Computed values

[DFT (r2SCAN)] hexagonal SrAl9ZrO18B (No. 173): volume = 9.4 Å³ per atom
[DFT (r2SCAN)] Hf2FeAl3 (R-3m): net magnetic moment = 0.31 μB per atom
[r2SCAN with the coupling to phonons] tetragonal NiSrSi3 (No. 107): Sommerfeld coefficient γ in r2SCAN, with any correction for spin-orbit coupling = 5.36 mJ/(mol K²)
[HSE06, of the electrons alone, at long wavelengths] chalcopyrite CuBS2: birefringence = 0.051, refractive index = 2.611
[DFT (PBEsol)] orthorhombic Ni3Co7 (No. 38): shear modulus = 118 GPa, Young's modulus = 303 GPa
[DFT (r2SCAN)] hexagonal Ga3CaBa3 (No. 194): density = 4.63 g/cm³, energy above competing phases = 34 meV/atom, cohesive energy = 2.80 eV/atom, states at Fermi level = 0.61 per eV per atom
[r2SCAN+U] hexagonal Fe2Ba3TeO9 (No. 186): largest atomic moment = 3.85 μB, magnetisation = 0.00 T, lead of parallel spins over the best other order = -235 meV per magnetic atom
[DFT (r2SCAN)] tetragonal ThAsSe (No. 129): width of the hyperbolic range of photon energy = 1.10 eV, chroma C* = 10, lightness L* = 58.2, redness a* = 3, yellowness b* = -9, least plasma energy over polarisations = 1.16 eV
[r2SCAN+rVV10] tetragonal NbCu2AgSe4 (No. 111): net magnetic moment = 0.00 μB per atom
[DFT (r2SCAN)] Ac2HgO2 (I4/mmm): density = 9.15 g/cm³, energy above competing phases = -29 meV/atom, cohesive energy = 5.26 eV/atom, states at Fermi level = 0.47 per eV per atom
[ensemble Monte Carlo (on r2SCAN's valleys corrected by HSE06, with an input set by hand)] tetragonal Zn3Mg2SeS4 (No. 119), bands: hse06, direction: fastest, kelvin: 300, field: 100, length: 50, screening: 0.0904 (remark: with an input chosen by hand): maximum drift velocity of electrons = 1.79 10⁷ cm/s, field at which electrons reach 90% of their maximum velocity = 82 kV/cm, field at the electrons' peak velocity = 110 kV/cm, fall of the electrons' velocity between the field of its maximum and twice that field = 31 %, drift velocity of electrons at 100 kV/cm = 1.78 10⁷ cm/s, mean energy of electrons at 100 kV/cm = 0.257 eV
[HSE06 with spin-orbit coupling where it matters, over all directions] orthorhombic TiIn2O5 (No. 62), carriers: electrons: mean electron effective mass = 0.33 electron masses
[r2SCAN, quasi-harmonic to first order] Hf2ZrGe2 (P4/mbm): mean linear thermal expansion at 300 K by r2SCAN = 8.3 10⁻⁶/K, mean linear thermal expansion from 300 to 1000 K by r2SCAN = 8.6 10⁻⁶/K, mean Grüneisen parameter at 300 K by r2SCAN = 1.58, thermal pressure coefficient at 300 K by r2SCAN = 3.33 MPa/K
[DFT (r2SCAN)] SrLaZnRuO6 (P21), (100) surface: surface energy = 1.21 J/m²
[hybrid DFT (HSE06)] orthorhombic SnCu2Se2S (No. 36): volume = 22.5 Å³ per atom
[DFT (r2SCAN)] rhombohedral Co3FeZr2 (No. 166): bulk modulus = 157 GPa
[HSEsol] rhombohedral Ge5Te6 (No. 166): net magnetic moment = 0.00 μB per atom
[Eliashberg theory (on r2SCAN's linear response, with PBEsol's spin-orbit correction)] orthorhombic Sc5SbSe4 (No. 71): Sommerfeld coefficient γ in r2SCAN, with any correction for spin-orbit coupling = 23.92 mJ/(mol K²), superconducting temperature by anisotropic Eliashberg theory in r2SCAN, with any correction for spin-orbit coupling = 5.8 K, electron-phonon coupling λ = 0.79, superconducting temperature by isotropic Eliashberg theory = 5.1 K, spread of the superconducting gap over the Fermi surface in r2SCAN, with any correction for spin-orbit coupling = 82 %, London penetration depth without defects in r2SCAN, with any correction for spin-orbit coupling = 57 nm
[DFT (r2SCAN)] tetragonal Bi2Ti3 (No. 129): spin polarisation of the current, negative for the minority spin = 0.00 %, lowest plasma frequency of any direction = 0.52 eV, highest plasma frequency of any direction = 2.63 eV, resistivity times mean free path = 36.6 10⁻¹⁶ Ω m², resistivity times mean free path, along the best axis = 25.2 10⁻¹⁶ Ω m², resistivity times mean free path, along the worst axis = 388.4 10⁻¹⁶ Ω m²
[the bands' velocities (r2SCAN, with PBEsol's spin-orbit correction)] Ti2Ir6B (Fm-3m): plasma energy in r2SCAN, with any correction for spin-orbit coupling = 4.19 eV
[DFT (r2SCAN)] YTa3O9 (P21/m): bulk modulus = 215 GPa
[DFT (r2SCAN)] orthorhombic GaNi2Y2 (013) (No. 71), ISPIN = 1: work function = 3.41 eV
[Boltzmann equation in r2SCAN+rVV10, with O's mass set to 79] monoclinic ordered Hg0.5Cd0.5O (No. 12), temperature: 300, mass of: O, mass: 79.0: mean lattice thermal conductivity at 300 K by the Boltzmann equation in r2SCAN, with one element's mass changed = 5.99 W/(m K), lattice thermal conductivity in its best direction at 300 K by the Boltzmann equation in r2SCAN, with one element's mass changed = 8.22 W/(m K), lattice thermal conductivity in its worst direction at 300 K by the Boltzmann equation in r2SCAN, with one element's mass changed = 3.77 W/(m K), ratio of the best direction's lattice thermal conductivity to the worst's at 300 K by the Boltzmann equation in r2SCAN, with one element's mass changed = 2.18, mean lattice thermal conductivity with one isotope of each element at 300 K by the Boltzmann equation in r2SCAN, with one element's mass changed = 6.02 W/(m K), mean width of the phonons, as a share of their frequency, at 300 K by the Boltzmann equation in r2SCAN, with one element's mass changed = 2.11 %
[strained cells' levels (r2SCAN, without spin-orbit coupling)] ZnIn2SnP4 (I-4), temperature: 600, bands: hse06, carriers: holes, doping: 19: holes' deformation potential = 1.6 eV
[DFT (r2SCAN)] Er6MnTe2 (P-62m) (remark: 4f moments left out): net magnetic moment = 0.10 μB per atom
[DFT (r2SCAN)] tetragonal Zn6RhMn (No. 123): shear modulus = 61 GPa, Young's modulus = 157 GPa
[hybrid DFT (HSE06)] monoclinic Be2MgTe3 (No. 9): calculated least direct gap = 3.09 eV, calculated band gap with spin-orbit coupling = 2.46 eV, density = 4.58 g/cm³, energy above competing phases = 47 meV/atom
[Boltzmann equation in r2SCAN+rVV10, with Cd's mass set to 65.4] CdMnAl4S8 (P-4), temperature: 300, mass of: Cd, mass: 65.4 (remark: without scattering by spins): mean lattice thermal conductivity at 300 K by the Boltzmann equation in r2SCAN, with one element's mass changed = 7.87 W/(m K), lattice thermal conductivity in its best direction at 300 K by the Boltzmann equation in r2SCAN, with one element's mass changed = 7.92 W/(m K), lattice thermal conductivity in its worst direction at 300 K by the Boltzmann equation in r2SCAN, with one element's mass changed = 7.84 W/(m K), ratio of the best direction's lattice thermal conductivity to the worst's at 300 K by the Boltzmann equation in r2SCAN, with one element's mass changed = 1.01, mean lattice thermal conductivity with one isotope of each element at 300 K by the Boltzmann equation in r2SCAN, with one element's mass changed = 7.95 W/(m K), lattice thermal conductivity along a at 300 K by the Boltzmann equation in r2SCAN, with one element's mass changed = 7.84 W/(m K)
[DFT (r2SCAN)] tetragonal CoFe6Si (No. 123): redness a* less yellowness b* = -4.4
[Boltzmann equation in r2SCAN] orthorhombic Y3Gd5O12 (No. 24): share of the lattice thermal conductivity that is tunnelling between modes at 300 K by the Boltzmann equation in r2SCAN = 5.79 %, mean width of the phonons, as a share of their frequency, at 300 K by the Boltzmann equation in r2SCAN = 1.48 %
[G0W0 from r2SCAN+U with spin-orbit coupling] CuCr2O4 (I41/amd), start: r²SCAN+U: band gap by G0W0 from r2SCAN+U with spin-orbit coupling = 1.51 eV, splitting of the conduction edge between the spins by G0W0 from r2SCAN+U with spin-orbit coupling = 1.68 eV
[DFT (r2SCAN)] chalcopyrite MgGeAs2: electron-phonon coupling λ with 0.05 holes per atom in r2SCAN = 0.376, logarithmic mean energy of the phonons that couple with 0.05 holes per atom in r2SCAN = 13.2 meV, superconducting temperature by anisotropic theory with 0.05 holes per atom in r2SCAN = 0.4 K, superconducting temperature with 0.05 holes per atom in r2SCAN = 0.3 K